DFT results

oxygen vacancy with 2 adjacent Hf replaced by 2 La near the interface between amorphous HfO2 and amorphous SiO2, 5.5 Å into the a-HfO2 from interface 1 by r²SCAN (remark: one site in one model; a lower structure may be missing; includes a wider rearrangement of the stack; not checked against measurements) → passivation reaction energy (negative if exothermic) exchanging atoms with double hcp La and hcp Hf (Fermi level at mid-gap of amorphous HfO2) 0.63 eV